Task: estimate the transition-state theory on optB88-vdW//r2SCAN+rVV10 (no better than guessing on published processes) result for the initial uptake of tricarbonyl(trimethylenemethane)ruthenium with no inhibitor on bare NiSi(010), in the setting Pnma, whose b is the shortest axis versus amorphous SiO2 with 4.1 OH per nm² (p_precursor = 10 Pa) (remark: r2SCAN+rVV10 missed its lab check on sticking probabilities; first steps on ideal surfaces, not a film's selectivity; one patch of a glass that a learned potential made; the limits are for a further step that takes 1 s or no time; the reference surface relaxed to a lower form; the slab has a lower form; this approach missed its lab check on selectivity; uptake on NiSi(010) may be too high).
Answer: lower-bound estimate of the decadic logarithm of the uptake-rate ratio of NiSi(010) to SiO2 at 250 °C 1.8, lower-bound estimate of the decadic logarithm of the uptake-rate ratio of NiSi(010) to SiO2 at 350 °C -0.8, upper estimate of the log10 relative uptake rate, NiSi (010) versus SiO2, at 250 °C 6.9 and upper estimate of the log10 relative uptake rate, NiSi (010) versus SiO2, at 350 °C 8.7